Relaxed structures from a DFT study of the etch step (*Ge)SiCl3 + *Si-Cl → *Ge-*Si + SiCl4(g), where the two that stay were already bonded before the step (SiCl4 leaving, with a neighbour's Cl; once the site has reacted with 2 Cl2; Ge in place of two of the site's Si neighbours) on Si(100)-(2×1), with one Cl on each dimer atom

They can include metastable forms and reference structures, such as a clean host or a free molecule. Learned potentials proposed many of the starting structures, and made any amorphous part.

A slab (Cl8Ge2H16Si53), relaxed in r2SCAN+rVV10 with the first 32 atoms held:
79
Lattice="10.8715 0 0 0 10.8715 0 0 0 30" pbc="T T F"
H 0.805 0.805 6.004
H 6.24 0.804 6
H 1.913 1.913 6.004
H 7.35 1.914 6
H 3.523 3.523 6.004
H 8.958 3.522 6
H 4.63 4.63 6.004
H 10.068 4.632 6
H 0.804 6.24 6
H 6.241 6.241 6.004
H 7.348 7.348 6.004
H 1.914 7.35 6
H 3.522 8.958 6
H 8.959 8.959 6.004
H 4.632 10.068 6
H 10.066 10.066 6.004
Si 0 0 6.927
Si 5.436 0 6.927
Si 2.718 2.718 6.927
Si 8.154 2.718 6.927
Si 0 5.436 6.927
Si 5.436 5.436 6.927
Si 2.718 8.154 6.927
Si 8.154 8.154 6.927
Si 4.077 1.359 8.286
Si 9.513 1.359 8.286
Si 1.359 4.077 8.286
Si 6.795 4.077 8.286
Si 4.077 6.795 8.286
Si 9.513 6.795 8.286
Si 1.359 9.513 8.286
Si 6.795 9.513 8.286
Si 8.136 0.019 9.645
Si 5.483 2.671 9.628
Si 10.863 2.735 9.641
Si 2.689 5.465 9.637
Si 5.42 8.163 9.64
Si 10.865 8.16 9.631
Si 8.166 5.414 9.662
Si 2.739 10.859 9.663
Si 4.097 4.057 10.862
Si 1.37 1.389 10.962
Si 1.323 6.829 11.032
Si 6.766 6.784 10.96
Si 9.496 9.528 10.956
Si 6.813 1.341 11.092
Si 9.528 4.056 11.07
Si 4.098 9.498 11.07
Si 10.864 0.036 12.275
Si 2.771 2.776 12.258
Si 5.38 5.383 12.258
Si 8.117 8.16 12.276
Si 10.87 5.46 12.433
Si 2.694 8.155 12.431
Si 8.194 2.69 12.487
Si 5.464 10.83 12.487
Si 4.031 1.402 13.687
Si 6.751 4.122 13.688
Ge 1.665 4.308 13.746
Ge 3.849 6.491 13.744
Si 9.423 6.832 13.7
Si 1.321 9.6 13.7
Si 9.637 1.333 13.82
Si 6.82 9.388 13.821
Si 2.244 0.533 14.936
Si 7.62 5.908 14.939
Si 10.445 8.578 14.879
Si 0.647 2.367 14.972
Si 5.326 2.827 15.021
Si 5.788 7.507 14.971
Si 8.746 10.278 15.017
Cl 6.48 1.672 16.26
Cl 4.167 3.987 16.279
Cl 0.205 7.951 16.742
Cl 2.782 0.042 16.864
Cl 0.135 2.75 16.929
Cl 8.109 5.37 16.866
Cl 5.4 8.018 16.927
Cl 8.592 10.429 17.073

A slab (Cl8Ge2H16Si53), relaxed in r2SCAN+rVV10 with the first 32 atoms held:
79
Lattice="10.8715 0 0 0 10.8715 0 0 0 30" pbc="T T F"
H 0.805 0.805 6.004
H 6.24 0.804 6
H 1.913 1.913 6.004
H 7.35 1.914 6
H 3.523 3.523 6.004
H 8.958 3.522 6
H 4.63 4.63 6.004
H 10.068 4.632 6
H 0.804 6.24 6
H 6.241 6.241 6.004
H 1.914 7.35 6
H 7.348 7.348 6.004
H 3.522 8.958 6
H 8.959 8.959 6.004
H 4.632 10.068 6
H 10.066 10.066 6.004
Si 0 0 6.927
Si 5.436 0 6.927
Si 2.718 2.718 6.927
Si 8.154 2.718 6.927
Si 0 5.436 6.927
Si 5.436 5.436 6.927
Si 2.718 8.154 6.927
Si 8.154 8.154 6.927
Si 4.077 1.359 8.286
Si 9.513 1.359 8.286
Si 1.359 4.077 8.286
Si 6.795 4.077 8.286
Si 4.077 6.795 8.286
Si 9.513 6.795 8.286
Si 1.359 9.513 8.286
Si 6.795 9.513 8.286
Si 8.131 0.02 9.639
Si 10.869 2.724 9.641
Si 8.162 5.412 9.62
Si 2.699 5.456 9.645
Si 0.017 8.13 9.634
Si 5.422 8.165 9.641
Si 2.732 0.005 9.669
Si 5.45 2.707 9.652
Si 6.809 6.785 10.926
Si 9.531 9.531 10.918
Si 1.392 1.427 11.007
Si 9.467 4.024 11.012
Si 4.11 4.126 10.954
Si 6.782 1.345 11.068
Si 1.349 6.791 11.057
Si 4.071 9.493 11.058
Si 8.163 8.164 12.238
Si 0.017 0.003 12.263
Si 5.481 5.463 12.315
Si 2.786 2.825 12.36
Si 10.778 5.413 12.353
Si 2.741 8.122 12.44
Si 8.172 2.651 12.469
Si 5.423 10.851 12.454
Si 4.011 1.384 13.74
Si 6.771 4.083 13.702
Si 9.446 6.812 13.678
Si 1.325 9.531 13.676
Si 9.513 1.168 13.777
Ge 1.152 3.951 13.765
Ge 3.865 6.489 13.84
Si 6.842 9.454 13.751
Si 5.898 7.444 14.364
Si 2.217 0.429 14.946
Si 7.645 5.903 14.881
Si 10.453 8.542 14.886
Si 0.414 2.038 15.012
Si 5.344 2.799 15.042
Si 8.705 10.176 14.993
Cl 1.434 5.389 15.431
Cl 6.595 1.687 16.228
Cl 4.2 3.887 16.345
Cl 0.155 8.101 16.813
Cl 10.815 2.518 16.95
Cl 8.007 5.615 16.885
Cl 2.809 10.808 16.858
Cl 8.458 10.298 17.041

A slab (Cl8Ge2H16Si53), relaxed in r2SCAN+rVV10 with the first 32 atoms held:
79
Lattice="10.8715 0 0 0 10.8715 0 0 0 30" pbc="T T F"
H 0.805 0.805 6.004
H 6.24 0.804 6
H 1.913 1.913 6.004
H 7.35 1.914 6
H 3.523 3.523 6.004
H 8.958 3.522 6
H 4.63 4.63 6.004
H 10.068 4.632 6
H 0.804 6.24 6
H 6.241 6.241 6.004
H 1.914 7.35 6
H 7.348 7.348 6.004
H 3.522 8.958 6
H 8.959 8.959 6.004
H 4.632 10.068 6
H 10.066 10.066 6.004
Si 0 0 6.927
Si 5.436 0 6.927
Si 2.718 2.718 6.927
Si 8.154 2.718 6.927
Si 0 5.436 6.927
Si 5.436 5.436 6.927
Si 2.718 8.154 6.927
Si 8.154 8.154 6.927
Si 4.077 1.359 8.286
Si 9.513 1.359 8.286
Si 1.359 4.077 8.286
Si 6.795 4.077 8.286
Si 4.077 6.795 8.286
Si 9.513 6.795 8.286
Si 1.359 9.513 8.286
Si 6.795 9.513 8.286
Si 2.732 0.003 9.642
Si 5.475 2.675 9.65
Si 10.857 2.734 9.639
Si 8.151 5.42 9.637
Si 2.693 5.459 9.635
Si 0.018 8.142 9.646
Si 5.42 8.166 9.639
Si 8.136 0.02 9.652
Si 4.081 4.071 10.893
Si 9.509 9.515 10.944
Si 1.361 1.381 10.961
Si 9.469 4.04 11.031
Si 6.781 6.789 10.955
Si 4.106 9.548 11.036
Si 6.806 1.339 11.115
Si 1.362 6.798 11.067
Si 10.867 0.014 12.271
Si 2.782 2.734 12.267
Si 5.422 5.367 12.263
Si 8.123 8.174 12.268
Si 10.765 5.457 12.37
Si 2.736 8.211 12.403
Si 8.169 2.702 12.514
Si 5.471 10.819 12.514
Ge 1.281 3.999 13.641
Ge 4.421 7.026 13.625
Si 4.029 1.391 13.728
Si 6.755 4.162 13.747
Si 9.397 6.827 13.696
Si 1.328 9.579 13.696
Si 9.572 1.25 13.81
Si 6.822 9.342 13.839
Cl 2.349 5.663 14.786
Si 10.461 8.543 14.864
Si 2.243 0.475 14.96
Si 0.515 2.167 15.031
Si 7.583 6.003 14.978
Si 8.738 10.216 14.995
Si 5.368 2.792 15.053
Si 5.893 7.717 15.355
Cl 6.617 1.57 16.129
Cl 4.307 3.786 16.5
Cl 0.197 7.947 16.741
Cl 8.248 5.298 16.813
Cl 2.819 10.822 16.864
Cl 0.1 2.714 16.961
Cl 8.613 10.354 17.058
